{"formula": "B2 CaPd", "case": "(110) surface plane, 14.7 Å film", "xc": "HISS", "remark": "doubtful: it includes the strain energy of another functional's geometry", "surface energy σ [J m⁻²]": 0.69}
{"formula": "Ti2WC2", "sg": "R3m", "case": "Nb replacing Ti (NbTi) (3-fold site), 1 in 14", "xc": "BEEF-vdW", "substitution energy [eV]": 0.24}
{"formula": "Na3HgF6", "sg": "R3", "case": "In replacing Hg (InHg), 1 in 4", "xc": "HSE", "remark": "doubtful: the average over energy may be far from the value at the Fermi level itself, and can even change the other way", "electronic density of states near the Fermi level (within about 0.4 eV) [states/eV per atom]": 0.406}
{"formula": "Hf2MnO3", "sg": "P-62c", "xc": "PET-OMat-S (machine-learned potential)", "shear modulus (VRH average) [GPa]": 74.25, "Young's modulus E in the Hill approximation [GPa]": 195.7, "highest Γ-point phonon frequency of the simulation cell [cm^-1]": 509.5, "enthalpy of mixing ΔH_mix from the P-62m end members HfO and MnO [meV/atom]": 6.697, "ν (Hill average)": 0.318, "longitudinal sound velocity vl (polycrystalline) [km s⁻¹]": 5.208}